DFT (r2SCAN) run on •Si≡C_3 centre near the polar-face 4H-SiC/SiO2 interface, 0.8 Å into the 4H-SiC from interface 1, the Si face, (0001), of 4H-SiC against SiO2, total charge 0, reaction: Si-H → bare Si + H in a nearby bond (remark: one path at one site in one model; the bonds that change differ from those named; the reactants have a lower arrangement; the same calculation in HSE06 missed its lab check) finished: energy of the initial state relative to the neutral passivated site alone = 0.05 eV